Ba2Ag5Zn5 (Amm2) | r²SCAN | CIELAB lightness L* 85 | a* 1 | colour coordinate b* 6 | chroma (C*_ab) 6
orthorhombic BaPt4B (Pnma) | r²SCAN | principal component of the electric field gradient at the barium site -11.6 ×10²¹ V/m² | barium electric field gradient (EFG) asymmetry parameter 0.92 | Ba NQCC (absolute value) 66.1 MHz | highest Ba NQR frequency 37.4 MHz | principal component of the electric field gradient at the boron site -0.60 ×10²¹ V/m² | boron electric field gradient (EFG) asymmetry parameter 0.58